Simulation summary

one-shot HSE06 on r2SCAN+rVV10 orbitals and geometries predicts that a free-standing (001) film of 6 cation layers cut from polar orthorhombic (Pca21) Hf0.5Zr0.5O2 (polar axis c, Hf and Zr in alternate planes, with 1 H2O taken up on each face and 1 × (H⁺ taken off on the positive face and H⁺ added on the negative face) per 26 Å² cell) (remark: not checked against measurements; rough, as the bare film leaves this phase) has a H2O adsorption energy per cell relative to the bare film (negative = favorable) of -2.371 eV.

LDA on r2SCAN+rVV10 geometries predicts that a free-standing (011) film of 8 cation layers cut from polar orthorhombic (Pca21) HfO2 (polar axis c, with 3 H2O taken up on each face and 1 × (H⁺ taken off on the positive face and H⁺ added on the negative face) per 37 Å² cell) (remark: not checked against measurements; rough, as the bare film leaves this phase) has a H2O adsorption energy per cell relative to the bare film (negative = favorable) of -9.864 eV.

r2SCAN on r2SCAN+rVV10 geometries gives the 5-cation-layer free-standing (111) slab of cubic P-43m ZrO2 (with 2 × (O replaced by 2 F) on each face per 45 Å² cell) (remark: not checked against measurements; the film left that phase as it relaxed, and what it became depends on the search; the bare film was held to its symmetry) a reaction energy relative to the bare film per O replaced by 2 F, consuming HF and releasing H2O (negative if favorable) of -2.314 eV.